Simulation summary

## Li4Be2SnGe (space group P-4m2)
LDA results
energy of mixing from Li2BeSn and Li2BeGe in the F-43m structure: 10.56 meV/atom